1. tetragonal BIn2Sb3 in I-4m2, point defect S_Sb (next to 2 B), 1 in 15: HISS (remark: doubtful: a missing or small moment may come from starting with too little spin, or none) average DOS within approximately ±0.4 eV of the Fermi level 0.118 states/eV per atom
2. Ga6SSe5, nanosheet: HISS (remark: doubtful) IP 6.62 eV
3. Sr3VSi2O8 in P-3m1, P substituting for Si, 1 in 6: GGA-PBEsol (remark: doubtful: the moment doesn't fit the electron count, so bands are partly filled on this k-mesh) calculated widest DOS gap near the Fermi level EF 0.883 eV, calculated electronic gap between occupied and empty levels 0.000 eV
4. cubic Ca6Se8Zr in Fm-3m, point defect V_Se (q = 0) (5-fold site), 30-atom cell, from the pure elements: GGA-PBEsol formation energy E_f 4.16 eV
5. trigonal Co2Cu9Sb in P-3m1: MACE-MPA-0 (machine-learned potential) (remark: not the ground state) formation energy per atom 0.18 eV/atom
6. monoclinic Fe2MnNi5 in C2/m, point defect Co_Mn, 1 in 4: r2SCAN+rVV10 average DOS within approximately ±0.4 eV of the Fermi level 0.584 states/eV per atom, near-EF spin polarization -49.35 %, net μ_spin per cell 51.19 μ_B, largest on-site spin moment 3.655 μ_B
7. C15 Cr2Nb, vanadium on the Cr site, 1 in 16: LAK (remark: doubtful: it includes the strain energy of another functional's geometry) substitution energy E_sub -0.89 eV
8. UBi2O6 in P-3m1, (10-11) surface, 9.5 Å film: CHGNet 0.3.0 (machine-learned potential) E_surf 0.27 J/m2
9. Ca3Au4Ge2 in C2/m, (110) surface, 8.2 Å film: r2SCAN+SOC (remark: doubtful: it includes the strain energy of another functional's geometry) E_surf 1.01 J/m2
10. cubic NiRuScZn in F-43m, (1 1 0)-oriented surface, 8.6 Å film: HISS average DOS within approximately ±0.2 eV of the Fermi level 0.341 states/eV per atom
11. tetragonal MgMnSc2 in P4/mmm: DFT-LDA average DOS within approximately ±0.2 eV of the Fermi level 1.053 states/eV per atom, Fermi-surface average of vF 2.313 10⁵ m/s, near-EF spin polarization -44.22 %, largest on-site spin moment 0.872 μ_B
12. monoclinic Ge4Si4Ti3W in P2, point defect Hf_Ti (next to 6 Ge, 4 Si, 2 Ti and 2 W), 1 in 6: r²SCAN a-axis length 6.049 Å, lattice parameter b 4.868 Å, unit cell dimension c 6.078 Å, mean dopant–neighbour distance over the 14 closest atoms 2.916 Å, atomic volume change ΔΩ/Ω0 1.630 %
13. triclinic Cd3O2ZnZr8 in P1: SevenNet-0 (machine-learned potential) (remark: doubtful: it relaxed to a cell whose proportions differ from the given one's by over 8%) isotropic aggregate VS 2.186 km/s, Debye characteristic temperature from elastic data 269.4 K
14. chalcopyrite AgGaS2 in I-42d, point defect C_Ga, 1 in 8: MACE-MPA-0 (machine-learned potential) substitution energy E_sub 4.77 eV
15. trigonal AlAs2In2N in P3m1, (11-20)-oriented surface, 7.9 Å film: HSEsol (remark: doubtful: it includes the strain energy of another functional's geometry) E_surf 0.53 J/m2
16. rhombohedral InMg2O6V in R3, neutral antisite vanadium on the In sublattice, 40-atom cell, from the pure elements: GGA-PBEsol formation energy E_f -2.42 eV